HfO8Si2Sn in Cmmm, #65
functional: HSEsol
calculated band-gap energy: 4.27 eV

Bi2Ge2Se5 in P-3m1, #164, ultrathin sheet, 1 ML
functional: PBE0@PBE
calculated band-gap energy: 1.60 eV